DFT results

Al<sub>2</sub>Rh intermetallic (space group P4/mmm, no. 123), neutral Rh self-interstitial, 24-atom cell, Al-rich by DFT (PBE) → E<sub>form</sub> -0.2 eV
lithium carbide LiC (space group Immm, no. 71), neutral Li vacancy, 32-atom cell, Li-rich by DFT (r2SCAN) → E<sub>form</sub> 4.6 eV